BaSr3Ag4Se6 [Cm] | r2SCAN+D3(BJ)-ATM (remark: doubtful: it includes the strain energy of another functional's geometry) | mixing energy relative to Ba₂Ag₂Se₃ and Sr₂Ag₂Se₃ in the C2/m structure: -7.140 meV per atom